First-principles data

Y₃Zr₂Sn₂Sb (I4/mmm, #139), (001) facet by r²SCAN (remark: on the Y side of (001), C next to Y, H to Sn and Y) => dissociation barrier of adsorbed CH₄ (r2SCAN) 1.59 eV, energy barrier for dissociating gaseous CH₄ on the surface (r²SCAN) 1.41 eV, DFT-r2SCAN transition-state energy for bond cleavage in CH₄ 1.41 eV